Simulation summary

orthorhombic Ge3Pb5O8 (space group Imm2) by vdW-DF-C09 → E_form -1.22 eV/atom
rhombohedral PdCoOSe (space group R3m) by DFT (PBEsol) → E_form -0.37 eV/atom
orthorhombic Ta2GeSi3 (space group Amm2) by SevenNet-0 (machine-learned potential) → E_form -0.27 eV/atom
hexagonal KMgScH6 (space group P-6m2) by rSCAN (remark: doubtful: it includes the strain energy of another functional's geometry) → E_form -0.22 eV/atom